Simulation summary

We ran PBE on ZnAl6SnN8 [Pm, #6] (-3% uniaxial strain along [010]) and found that its electron effective mass is 0.27 m₀.